Computed values

near-interfacial V_O defect containing 2 added H atoms, a-Al₂O₃ on a-InGaZn₄O₇, 2.2 Å into the a-InGaZn₄O₇ from interface 1; HISS (remark: one site in one model; one charge is only metastable; the same calculation in HSE06 missed its lab check); E(+2/+1) − E_V, with E_V of amorphous InGaZn₄O₇ 4.72 eV
oxygen vacancy near the a-HfO₂/a-InGaZn₄O₇ interface, mixed Hf/In/Zn coordination (1/1/2), 0.9 Å inside a-InGaZn₄O₇ from interface 2; HSE06 (remark: one site in one model; the glass itself may hold the carrier; a nearby site is lower; a lower state of another sort isn't counted; not converged with the cell's size; a lower structure may be missing; this method missed its lab check); E(+2/+1) − E_V, with E_V of amorphous InGaZn₄O₇ 1.51 eV; separation between the amorphous InGaZn₄O₇ conduction-band edge and the +2/+1 trap level, E_C − E_t 0.97 eV; E(+2/+1) − E_V, with E_V of amorphous HfO₂ 1.53 eV; separation between the amorphous HfO₂ conduction-band edge and the +2/+1 trap level, E_C − E_t 4.03 eV